Computed values

Task: estimate the ωB97X-D3(BJ) result for gaseous RhCp(PF3)⁺ (doublet, cation of: (cyclopentadienyl)(trifluorophosphine)rhodium).
Answer: Rh Hirshfeld charge 0.41 e, charge on the Cp moiety from Hirshfeld population analysis 0.37 e, Hirshfeld charge q(PF₃) 0.21 e, Hirshfeld ρ$_{s}$(Rh) 0.67, total Hirshfeld spin population of the C5H5 fragment 0.28 and Hirshfeld spin population on the trifluorophosphine ligand 0.05

Q: What does ωB97X-D3(BJ) give for gaseous Rh(NMe2)2⁺ (singlet, cation of: bis(dimethylamido)rhodium) (remark: a ground state's spin is unsure)?
A: The Rh Hirshfeld charge is 0.53 e and the sum of Hirshfeld atomic charges within each NMe2 ligand is 0.23 e.

Q: What does ωB97X-D3(BJ) give for gaseous Rh(CO)(PMe3)⁻ (singlet, anion of: carbonyl(trimethylphosphine)rhodium)?
A: The Rh Hirshfeld charge is -0.29 e, the q$_{Hirshfeld}$(CO) is -0.47 e and the Hirshfeld charge on the trimethylphosphine ligand is -0.24 e.

Q: What does ωB97X-D3(BJ) give for gaseous RhCp(CO)(PH3)⁺ (doublet, cation of: carbonyl(cyclopentadienyl)(phosphine)rhodium)?
A: The Rh Hirshfeld charge is 0.32 e, the charge on the Cp moiety from Hirshfeld population analysis is 0.27 e, the q$_{Hirshfeld}$(CO) is 0.09 e, the Hirshfeld charge of the phosphine ligand is 0.32 e, the Hirshfeld ρ$_{s}$(Rh) is 0.61 and the total Hirshfeld spin population of the C5H5 fragment is 0.29.

Q: What does ωB97X-D3(BJ) give for gaseous Rh(NO) (name: nitrosylrhodium)?
A: The Rh Hirshfeld charge is 0.15 e and the Hirshfeld charge on the nitrosyl ligand is -0.15 e.

Task: estimate the ωB97X-D3(BJ) result for gaseous Rh(CO)(PH3)⁺ (singlet, cation of: carbonyl(phosphine)rhodium) (remark: a ground state's spin is unsure).
Answer: Rh Hirshfeld charge 0.45 e, q$_{Hirshfeld}$(CO) 0.10 e and Hirshfeld charge of the phosphine ligand 0.46 e

Task: estimate the ωB97X-D3(BJ) result for gaseous Rh(hfac)(C2H4)2⁺ (doublet, cation of: bis(ethylene)(hexafluoroacetylacetonato)rhodium).
Answer: Rh Hirshfeld charge 0.62 e, Hirshfeld charge on the hexafluoroacetylacetonato ligand -0.08 e, Hirshfeld charge on each ethylene ligand 0.23 e, Hirshfeld ρ$_{s}$(Rh) 0.96, Hirshfeld spin population on the hexafluoroacetylacetonato ligand 0.03 and Hirshfeld spin population on each ethylene ligand 0.00

Task: estimate the ωB97X-D3(BJ) result for gaseous RhH(CO)3 (name: tricarbonylhydridorhodium).
Answer: Rh Hirshfeld charge 0.11 e, H Hirshfeld charge -0.10 e, least positive Hirshfeld partial charge among the CO ligands -0.02 e and maximum Hirshfeld partial charge among the CO ligands 0.01 e